Computed values

Task: estimate the ωB97X-D3(BJ) result for gaseous TiCl4(thf)⁺ (doublet, cation of: tetrachloro(tetrahydrofuran)titanium).
Answer: shortest Ti-Cl distance (center to ligand) 2.127 Å, longest Ti-Cl distance (center to ligand) 2.337 Å, Ti-O distance 1.978 Å, smallest Cl-Ti-Cl angle 66 degrees, largest Cl-Ti-Cl angle 125 degrees and smallest Cl-Ti-O angle 86 degrees